D022 TaPd3 [I4/mmm], Re substituting for Pd (site 2 of 2), 3.7% Re / HSE06 / density of states N(E) averaged over approximately EF ± 0.4 eV: 0.338 states/eV per atom
CrTi2Ge2 [P4/mbm, #127], zirconium on the titanium site, 1 of 12 replaced / HSE12 / density of states N(E) averaged over approximately EF ± 0.4 eV: 0.268 states/eV per atom